Cd2Mg2S3Te [Pmmm] was studied in r²SCAN, where its density of states within about 0.2 eV of the Fermi level equals 0.057 states/eV per atom.
tetragonal YInP2 [P4/mmm] was studied in r²SCAN, where its density of states within about 0.2 eV of the Fermi level equals 0.326 states/eV per atom and its mean Fermi velocity equals 5.359 10⁵ m/s.
Within TPSS, cubic KSrWNbO6 [F-43m] is found to have a density of states within about 0.2 eV of the Fermi level of 0.234 states/eV per atom.
Within GGA-PBE, MnP-type WP (+1% uniaxial strain along [100], other dimensions held) is found to have a density of states within about 0.2 eV of the Fermi level of 0.433 states/eV per atom, an energy relative to the unstrained cell of 1.500 meV/atom and a uniaxial stress, positive in tension of 3.170 GPa.
Within r²SCAN, orthorhombic TiTaC2 [Pmmn] (+1.5% shear strain between [001] and [100]) is found to have a density of states within about 0.2 eV of the Fermi level of 0.285 states/eV per atom, an energy relative to the unstrained cell of 1.899 meV/atom and a shear stress of 3.764 GPa.
TaNbCN [P3m1] (+2.4% biaxial strain in the (0001) plane, other dimensions held) was studied in GGA-PBE, where its density of states within about 0.2 eV of the Fermi level equals 0.445 states/eV per atom and its mean Fermi velocity equals 4.463 10⁵ m/s.
Within LDA, orthorhombic Si2CGe [Pmn2_1] is found to have a density of states within about 0.2 eV of the Fermi level of 0.111 states/eV per atom.
Within GGA-PBE, rhombohedral SnGe [R3m] is found to have a density of states within about 0.2 eV of the Fermi level of 0.149 states/eV per atom.
hexagonal MoReTe4 [P-6m2] was studied in GGA-PBE, where its density of states within about 0.2 eV of the Fermi level equals 0.646 states/eV per atom.
Within LAK, L21 LaAg2In is found to have a density of states within about 0.2 eV of the Fermi level of 0.334 states/eV per atom and a mean Fermi velocity of 6.793 10⁵ m/s.
A freestanding sheet of Ge2PbC3 (+1.2% biaxial strain in its plane) was studied in RPBE, where its density of states within about 0.2 eV of the Fermi level equals 0.161 states/eV per atom.
Ga2TeS [R-3m] (+1% biaxial strain in the (10-10) plane, other dimensions held) was studied in GGA-PBEsol, where its density of states within about 0.2 eV of the Fermi level equals 0.428 states/eV per atom, its mean Fermi velocity equals 8.362 10⁵ m/s, its energy relative to the unstrained cell equals 1.633 meV/atom and its mean in-plane stress, positive in tension equals 1.387 GPa.
Within LDA, L12 MgAg3 is found to have a density of states within about 0.2 eV of the Fermi level of 0.277 states/eV per atom and a mean Fermi velocity of 12.03 10⁵ m/s.
tetragonal CdSnS2 [P4mm] (at 2 GPa) was studied in revTPSS (remark: doubtful), where its density of states within about 0.2 eV of the Fermi level equals 0.205 states/eV per atom.
LiNbSe3 [C2/m] was studied in GGA-PBE (remark: doubtful), where its density of states within about 0.2 eV of the Fermi level equals 0.163 states/eV per atom.
In4NP2Sb [P-4m2] (+6.75% shear strain between [001] and [100]) was studied in r²SCAN (remark: doubtful), where its density of states within about 0.2 eV of the Fermi level equals 0.035 states/eV per atom.
Fe5PtNi4 [P4/mmm] was studied in LDA, where its density of states within about 0.2 eV of the Fermi level equals 0.757 states/eV per atom, its spin polarisation near the Fermi level equals -33.56 % and its largest spin moment on one atom equals 2.508 μB.
Within optB88-vdW, CaCu5-type YCu5 (remark: doubtful: the average over energy may be far from the value at the Fermi level itself, and can even change the other way) is found to have a density of states within about 0.2 eV of the Fermi level of 0.537 states/eV per atom.
Within r2SCAN+rVV10, NbWS4 [Cm] (-1.2% biaxial strain in the (100) plane) is found to have a density of states within about 0.2 eV of the Fermi level of 0.428 states/eV per atom.
tetragonal RhCuAl2 [P4/mmm] was studied in GGA-PBE, where its density of states within about 0.2 eV of the Fermi level equals 0.308 states/eV per atom and its mean Fermi velocity equals 6.995 10⁵ m/s.
NaVO2S [P4/mmm] (on the lattice of NaTaO2S) was studied in GGA-PBEsol (remark: doubtful), where its density of states within about 0.2 eV of the Fermi level equals 0.162 states/eV per atom.
Within GGA-PBEsol, a freestanding sheet of HfTaSe4 is found to have a density of states within about 0.2 eV of the Fermi level of 0.359 states/eV per atom.
Within GGA-PBE, cubic LaPbAlNbO6 [F-43m] is found to have a density of states within about 0.2 eV of the Fermi level of 0.548 states/eV per atom.
A freestanding sheet of WMo2ReS8 was studied in GGA-PBE, where its density of states within about 0.2 eV of the Fermi level equals 0.376 states/eV per atom.
Within r2SCAN+rVV10, B31 NiSi is found to have a density of states within about 0.2 eV of the Fermi level of 0.230 states/eV per atom.
monoclinic Pb2SiGe3 [Cm] was studied in RPBE, where its density of states within about 0.2 eV of the Fermi level equals 0.096 states/eV per atom.
Within GGA-PBEsol, trigonal NbSi4C5 [P3m1] is found to have a density of states within about 0.2 eV of the Fermi level of 0.242 states/eV per atom.
orthorhombic HfPtSi2 [Pmma] was studied in r²SCAN, where its density of states within about 0.2 eV of the Fermi level equals 0.431 states/eV per atom.
Within GGA-PBE, rhombohedral CuIn [R-3m] is found to have a density of states within about 0.2 eV of the Fermi level of 0.410 states/eV per atom and an energy relative to the P4/mmm structure of 34.04 meV/atom.
rhombohedral Si2GeSn [R3m] (+1% uniaxial strain along [0001]) was studied in WC, where its density of states within about 0.2 eV of the Fermi level equals 0.080 states/eV per atom.
Within LDA, hexagonal WPI [P-6m2] (at 2 GPa) is found to have a density of states within about 0.2 eV of the Fermi level of 0.499 states/eV per atom.
trigonal CrMoN2 [P-3m1] was studied in LDA (VWN) (remark: doubtful), where its density of states within about 0.2 eV of the Fermi level equals 0.689 states/eV per atom and its mean Fermi velocity equals 4.322 10⁵ m/s.